Calculated properties

CaAuBi (P6_3mc) / r²SCAN+rVV10 / abs. cross section per particle volume (small sphere in water, 400–700 nm) 9.3 μm²/μm³ / abs. cross section per particle volume (small sphere in water, 700–1350 nm) 2.8 μm²/μm³
Ti5CoGa4 (P4/mmm) / DFT (r2SCAN) / incompressibility 130 GPa
MnPdRhSe4 (Cm) / DFT (r2SCAN) / C46 2.0 GPa
W13Mn3 (Amm2) / DFT (r2SCAN) / total spin magnetization with SOC 6.39 μB per formula unit
K3Np2PuSe6 (C2/m) / r²SCAN+rVV10 / magnetic moment on the neptunium atom 3.74 μB / magnetic moment on the plutonium atom 4.88 μB
SrPtGa3 (Cmcm) / DFT (r2SCAN) / C44 42.2 GPa / C55 64.1 GPa / C66 41.4 GPa
Tm10S19 (P4_2/n) / DFT (r2SCAN) / electron band mass 0.38 m_e
Y3RhPd2InSn2 (Amm2) / DFT (r2SCAN) / C11 119 GPa / C12 89.0 GPa / C13 89.7 GPa / C22 166 GPa / C23 65.6 GPa / C33 169 GPa
ScSe2S (Cmcm) / r²SCAN+rVV10 / mean Bader effective charge Q_B of Sc 1.82 e / mean Bader effective charge Q_B of Se -0.28 e / mean Bader effective charge Q_B of S -1.27 e
Cs2TlScBr6 (R-3) / r²SCAN+rVV10 / electron band mass 3.30 m_e
SrCo2AsN (Cmcm) / DFT (r2SCAN) / formation energy per atom -0.49 eV atom⁻¹
Ta2MoRh (Fm-3m) / DFT (r2SCAN) / C11 400 GPa / C12 175 GPa / C44 99.9 GPa